compound; case; theory; remark; result
a Ga vacancy with added 3 H near the interface of Al2O3 on GaN(0001); 0.8 Å into the GaN from interface 1, the Ga face, (0001), of GaN against Al2O3; DFT-HSE06; "one site in one model; the defect moves or rebonds away from this site; includes a wider rearrangement of the stack; an unsure charge correction; its depth differs with its charge; not checked against measurements"; dissociation energy into 3 free H atoms, Fermi level at the VBM of GaN 12.01 eV
V_Si + 3 H near the Si4O5N2/Si(001) interface; 1.0 Å on the silicon side of interface no. 1; HISS; "one site in one model; its rebonding leaves an atom further out short of a bond; not checked against measurements"; total detachment energy of 3 H to free atoms at unchanged charge state +2 8.39 eV